Calculated properties

Within DFT-PBE, PbRu6Ge (P-6m2) is found to have an average nearest-neighbor distance of 2.722 angstrom, a length of lattice vector a of 5.617 angstrom, a unit cell dimension c of 4.427 angstrom and an average Ru-site bond length (12 nearest neighbors) of 2.775 angstrom.